Calculated properties

Within r2SCAN meta-GGA, CuGa2V (P4/mmm) is found to have an ab-plane electron-phonon resistivity at 300 K of 9.079 μΩ·cm, a c-axis electron-phonon resistivity at 300 K of 8.382 μΩ·cm, an electron-phonon coupling constant λ of 0.112 and a mean free path le of conduction electrons at 300 K of 20.71 nm.

Within PET-OMat-S (machine-learned potential), Al3NiPd2 (P4/mmm) is found to have a formation energy from the elements of -0.8 eV/atom.

BCo2SiZr (I4mm) was studied in GGA-PBEsol, where its average volume per atom equals 12 Å³ per atom.

Within DFT-LDA, Co4NbTa4W2Zr (Amm2) ((001) in-plane biaxial strain of +0.75%) is found to have a calculated electronic band gap of 0.0 eV.